Calculated properties

| compound | symmetry | system | functional | result |
|---|---|---|---|---|
| (11-20) B<sub>2</sub>AsSb surface | R3m, rhombohedral | 7.1 Å film | GGA-PBEsol | average nearest-neighbor distance ⟨d<sub>NN</sub>⟩ 2.086 Å; height difference between the highest and lowest nuclei in the film 6.052 Å; minimum interatomic distance 2.024 Å |
| SrSnO<sub>3</sub> | Imma, orthorhombic | Sr<sub>Sn</sub> (q = 0), 30-atom cell | GGA-PBEsol | net spin magnetic moment per cell 2 μB; highest spin moment of any atom 0.178 μB |
| (101) Sc<sub>2</sub>BiO<sub>4</sub>Br surface | P4/mmm, tetragonal | 10.8 Å film | GGA-PBE | CBM depth below vacuum 2.80 eV |
| Mg<sub>2</sub>CdSe<sub>2</sub>S | Cmc2<sub>1</sub>, orthorhombic | - | MACE-MPA-0 (machine-learned potential) | heat of formation -1.08 eV per atom |